compound  case  functional  remark  result
hydrolytic cleavage of Si-O in Si(OH)₃-OH facilitated by H₃PO₄, in water  1 M etchant, 3 more waters treated explicitly, associative channel  ωB97M-V/SMD//B3LYP-D4  this method missed its lab check  relative Gibbs energy of the pre-reactive complex (25 °C, separated reactants as zero) 13.7 kJ/mol
aqueous Si-N bond scission in Si(NH₂)₃-NH₂ (a cluster representing silicon nitride) by H₃PO₄ in the presence of H₃O⁺  associative mechanism, 3 additional explicit waters, preformed etchant complex at 1 mol/L  ωB97M-V/SMD//B3LYP-D4  this method missed its lab check  relative Gibbs energy of the pre-reactive complex (25 °C, separated reactants as zero) -45.2 kJ/mol; ΔG(INT1, adduct) at 25 °C relative to separated reactants -61.0 kJ/mol; relative free energy at 25 °C of the adduct formed as the second intermediate, with the sum of the isolated reactants set to zero -64.8 kJ/mol; G(TS2, 4 H transfers) − G(separated reactants) at 25 °C -41.8 kJ/mol
aqueous cleavage of the Ge-O bond in Ge(GeH₃)(OH)₂-OGeH₃ (cluster model of germanium's native oxide) by HF₂⁻  1 M etchant, 3 more waters treated explicitly, associative channel  LC-ωPBE-D3(BJ)/SMD//B3LYP-D4  this method missed its lab check  relative Gibbs energy of the pre-reactive complex (25 °C, separated reactants as zero) 19.2 kJ/mol; Gibbs free energy change at 25 °C from the separated reactants to transition state 1 (Ge-F bond-forming step) 43.5 kJ/mol; ΔGIM relative to the sum of the isolated reactants (adduct intermediate, T = 25 °C) 36.5 kJ/mol; free energy of the second transition state (Ge–O bond breaking and hydrogen transfer) with respect to the isolated reactants at 25 °C 49.9 kJ/mol; Gibbs free energy of the product complex relative to the separated reactants at 25 °C 32.2 kJ/mol
the aqueous cleavage of the Si-C bond of SiF3-C2H5 (a cluster model of a low-k film, as made or after a plasma) by OH⁻  3 further explicit waters, etchant at 1 mol/L, associative path  ωB97M-V/C-PCM//B3LYP-D4  this method missed its lab check  relative Gibbs energy of the pre-reactive complex (25 °C, separated reactants as zero) 38.9 kJ/mol; G(TS1) − G(separated reactants) for Si–O bond formation with H transfer at 25 °C 39.0 kJ/mol; ΔGIM relative to the sum of the isolated reactants (adduct intermediate, T = 25 °C) -50.3 kJ/mol; ΔG of TS2 relative to the separated reactants (Si–O formation, Si–C cleavage and H transfer, 25 °C) 88.9 kJ/mol; Gibbs free energy of the product complex relative to the separated reactants at 25 °C -155.1 kJ/mol